Simulation summary

diamond cubic Si, interstitial N adjacent to a substitutional Se dopant ($\mathrm{N_{i}}$–$\mathrm{Se_{Si}}$), charge +1, Cs symmetry, local vibrational mode: the 3rd highest of 3, mostly of atoms other than the defect's N
functional: r²SCAN
wave number within the harmonic approximation: 601 cm⁻¹
harmonic vibrational frequency (64-site supercell, single k-point): 601 cm⁻¹
ν̃_harm (¹⁴N → ¹⁵N at the defect's N): 599 cm⁻¹
ω$_{harm}$ (²⁸Si → ³⁰Si at one Si 1.76 Å from defect N): 591 cm⁻¹